First-principles data

## amorphous SiO2 film surface with an areal OH density of 4.1/nm², iodoethane adsorbed, 1.45 nm² cell
transition-state theory on ωB97M-V//r2SCAN+rVV10 results
remark: not checked against measurements; one patch of a glass that a learned potential made; the slab has a lower form
Arrhenius activation energy of molecular desorption at 250 °C: 0.64 eV
base-10 logarithm of the rate constant for desorption of the intact molecule in s⁻¹ at 150 °C: 8.5
base-10 logarithm of the rate constant for desorption of the intact molecule in s⁻¹ at 250 °C: 10.0
base-10 logarithm of the rate constant for desorption of the intact molecule in s⁻¹ at 350 °C: 11.0
base-10 logarithm of the rate constant for desorption of the intact molecule in s⁻¹ at 450 °C: 11.7

## a-Si3N4 surface bearing 4.3 NH2 groups and 4.3 NH groups per nm², dimethylbis(methylcyclopentadienyl)hafnium adsorbed on a full inhibitor layer of acetic acid (bound by AcOH + NH2* → C2H3O2* + NH3; 4.3 per nm²), 1.16 nm² cell
transition-state theory on HSE06-D3(BJ)//r2SCAN+rVV10 results
remark: not checked against measurements; one patch of a glass that a learned potential made; the slab has a lower form; with estimated vibrations
Arrhenius activation energy of molecular desorption at 250 °C: 0.87 eV
base-10 logarithm of the rate constant for desorption of the intact molecule in s⁻¹ at 150 °C: 7.9
base-10 logarithm of the rate constant for desorption of the intact molecule in s⁻¹ at 250 °C: 10.0
base-10 logarithm of the rate constant for desorption of the intact molecule in s⁻¹ at 350 °C: 11.3

## bare Ru(0001) surface, trimethylaluminium adsorbed on a full inhibitor layer of butanethiol (bound by BuSH → C4H9S* + ½ H2; 5.7 per nm²), less one molecule per cell,, 1.57 nm² cell
transition-state theory on optB88-vdW//r2SCAN+rVV10 results
remark: not checked against measurements; with estimated vibrations
Arrhenius activation energy of molecular desorption at 250 °C: 0.44 eV
base-10 logarithm of the rate constant for desorption of the intact molecule in s⁻¹ at 150 °C: 10.6
base-10 logarithm of the rate constant for desorption of the intact molecule in s⁻¹ at 250 °C: 11.6
base-10 logarithm of the rate constant for desorption of the intact molecule in s⁻¹ at 350 °C: 12.3

## bare W(110) surface, (cyclopentadienyl)tris(dimethylamido)hafnium adsorbed on a full inhibitor layer of CF3COOH (bound by CF3COOH → C2OF3* + O* + ½ H2; 3.4 per nm²), 1.48 nm² cell
transition-state theory on rev-vdW-DF2//r2SCAN+rVV10 results
remark: not checked against measurements; the adsorbed precursor is ionized, so this holds only at about one per cell; with estimated vibrations
Arrhenius activation energy of molecular desorption at 250 °C: 1.03 eV
base-10 logarithm of the rate constant for desorption of the intact molecule in s⁻¹ at 150 °C: 6.8
base-10 logarithm of the rate constant for desorption of the intact molecule in s⁻¹ at 250 °C: 9.2
base-10 logarithm of the rate constant for desorption of the intact molecule in s⁻¹ at 350 °C: 10.7